DFT results

Calculations on the reaction O-H* + SiMe3(NMe2) → O-SiMe3* + HNMe2 (SiMe3(NMe2) = (dimethylamino)trimethylsilane) on amorphous Al$_{2}$O$_{3}$ with 7.2 OH/nm² (in-plane cell area 1.11 nm²) with optB88-vdW//r2SCAN+rVV10 (remark: not checked against measurements; one patch of a glass that a learned potential made; the slab has a lower form) yield an overall reaction energy, separated reactants to separated products of -1.10 eV.
Calculations on the reaction O-H* + Hf(MeCp)2Me2 → O-Hf(MeCp)2Me* + CH4 (Hf(MeCp)2Me2 = dimethylbis(methylcyclopentadienyl)hafnium) on amorphous HfO$_{2}$ with 6.7 OH/nm² (in-plane cell area 1.19 nm²) with optB88-vdW//r2SCAN+rVV10 (remark: not checked against measurements; one patch of a glass that a learned potential made) yield an energy of the adsorbed products relative to the separated reactants of -2.84 eV, an overall reaction energy, separated reactants to separated products of -2.51 eV, a ΔE$_{rxn}$ (separated reactants → separated products, surface annealed) of -2.68 eV and a reaction energy for desorption of the gaseous product of 0.33 eV.